Calculated properties

vdW-DF-C09 run on MgCdInBi (Pmmm) finished: density of states within about 0.2 eV of the Fermi level = 0.410 states/eV per atom, mean Fermi velocity = 9.418 10⁵ m/s